DFT results

r²SCAN+rVV10 predicts that a substrate-free Hf<sub>0.5</sub>Zr<sub>0.5</sub>O<sub>2</sub> film 2 cation layers thick, cut parallel to the (110) plane of the tetragonal P42/nmc crystal (planes indexed in a 3.6 × 3.6 × 5.2 Å lattice, alternating hafnium and zirconium planes, 2 F replacing oxygen at each of 2 site(s) per 26 Å² per face) (remark: not checked against measurements; the film left that phase as it relaxed, and what it became depends on the search) has an interlayer spacing between cation layers 1 and 2 (numbered from the surface, averaged over both faces) of 2.818 Å.